First-principles data

Calculations on BaAuPuTe3 [Cmcm] with r²SCAN+rVV10 yield a magnitude of e²qQ/h at the Au site of 81.9 MHz and a highest-frequency Au NQR line of 44.9 MHz.
Calculations on Au$_2$Ir$_2$La$_5$ [Cmce, orthorhombic] with r2SCAN yield a magnitude of e²qQ/h at the Au site of 75.6 MHz and a highest-frequency Au NQR line of 40.5 MHz.